First-principles data

At the PBEsol+SOC level, CaPtSiGe2 in I4mm (-1.2% biaxial strain in the (110) plane) shows a DOS within ~0.2 eV of E$_F$ of 0.309 states/eV per atom. According to LAK, NbW in Amm2, No. 38 (remark: doubtful) has a DOS within ~0.2 eV of E$_F$ of 0.696 states/eV per atom. At the WC level, TiAuZn in P$\bar{3}$m1, No. 164 (lattice parameters set to TiRhZn values) shows a DOS within ~0.2 eV of E$_F$ of 0.530 states/eV per atom. At the HSE06 level, TiP-type ZrAs (under 5 GPa) shows a DOS within ~0.2 eV of E$_F$ of 0.230 states/eV per atom. According to SOGGA, SrLaCu2P2 in P-3m1 (on the lattice of SrLaPt2P2) has a DOS within ~0.2 eV of E$_F$ of 0.364 states/eV per atom. At the HSE06 level, Cu7In in Fm-3m shows a DOS within ~0.2 eV of E$_F$ of 0.161 states/eV per atom. At the r²SCAN+SOC level, 1T-TiTe$_2$ in P$\bar{3}$m1, No. 164 (lattice parameters set to TaTe$_2$ values) shows a DOS within ~0.2 eV of E$_F$ of 0.446 states/eV per atom. According to optB88-vdW, TiW2Sb in P42/mmc has a DOS within ~0.2 eV of E$_F$ of 0.531 states/eV per atom. At the AM05 level, Ta$_2$Nb$_3$CN$_4$ in P3m1, No. 156 (lattice parameters set to Ta$_2$W$_3$CN$_4$ values) shows a DOS within ~0.2 eV of E$_F$ of 0.283 states/eV per atom. According to OFR2, TlPd5As in P4/mmm has a DOS within ~0.2 eV of E$_F$ of 0.154 states/eV per atom. At the HSE06 level, NbNiCuAl in F$\bar{4}$3m, No. 216 shows a DOS within ~0.2 eV of E$_F$ of 0.368 states/eV per atom and an average band velocity magnitude at E$_F$ of 5.757 10⁵ m/s. At the r²SCAN+SOC level, Hf$_2$Ta$_3$N$_4$ in P$\bar{3}$m1, No. 164 (lattice parameters set to Hf$_2$Zr$_3$N$_4$ values) shows a DOS within ~0.2 eV of E$_F$ of 0.353 states/eV per atom. At the r2SCAN level, TaMoW$_3$ in I4mm, No. 107 shows a DOS within ~0.2 eV of E$_F$ of 0.313 states/eV per atom, a free-carrier plasma energy averaged over all directions of 5.967 eV, an in-plane Drude plasma frequency of 6.072 eV, a product of resistivity and electron mean free path, averaged over directions of 12.67 10⁻¹⁶ Ω m², an ab-plane ρ × λ of 12.29 10⁻¹⁶ Ω m² and a (ρλ)_c of 13.51 10⁻¹⁶ Ω m². According to LDA, ZrPd$_2$Ga in Fm$\bar{3}$m, No. 225 has a DOS within ~0.2 eV of E$_F$ of 0.660 states/eV per atom and an average band velocity magnitude at E$_F$ of 3.857 10⁵ m/s. At the r²SCAN+SOC level, Cs$_2$ZnF$_5$ in P4/mmm, No. 123 (+2% isotropic strain within the (001) plane) (remark: doubtful: the average over energy may be far from the value at the Fermi level itself, and can even change the other way) shows a DOS within ~0.2 eV of E$_F$ of 0.877 states/eV per atom. According to r2SCAN, RhCuAl$_6$ in Fm$\bar{3}$m, No. 225 (remark: doubtful) has a DOS within ~0.2 eV of E$_F$ of 0.370 states/eV per atom. At the HSE12s level, WTi4C5 in I4/m shows a DOS within ~0.2 eV of E$_F$ of 0.217 states/eV per atom. According to SCAN, FrPtF6 in R-3m has a DOS within ~0.2 eV of E$_F$ of 1.635 states/eV per atom. According to PBEsol, Sc$_4$PtIr$_3$ in I4/mmm, No. 139 has a DOS within ~0.2 eV of E$_F$ of 0.369 states/eV per atom, a G$_{Hill}$ of 58.87 GPa, a modulus of elasticity (Hill average) of 158.7 GPa, an elastic modulus C$_{11}$ of 253.4 GPa, an elastic modulus C$_{12}$ of 104.6 GPa and an elastic modulus C$_{13}$ of 158.8 GPa. At the LDA level, VWCN in Pmn2$_1$, No. 31 shows a DOS within ~0.2 eV of E$_F$ of 0.156 states/eV per atom. According to HSEsol, Hf3VCN2 in I4mm has a DOS within ~0.2 eV of E$_F$ of 0.338 states/eV per atom. According to WC, ScInAuAl in Pmmm, No. 47 (lattice parameters set to ScInGaAl values) has a DOS within ~0.2 eV of E$_F$ of 0.449 states/eV per atom. At the HSE06 level, SnBi3 in Pmm2 shows a DOS within ~0.2 eV of E$_F$ of 0.430 states/eV per atom. According to r2SCAN, ordered InP$_{0.2}$Sb$_{0.8}$ in R3m, No. 160 (+1.5% isotropic strain within the (0001) plane) has a DOS within ~0.2 eV of E$_F$ of 0.045 states/eV per atom, a strain-induced change in total energy of 4.402 meV per atom and an average in-plane stress (tensile positive) of 1.378 GPa.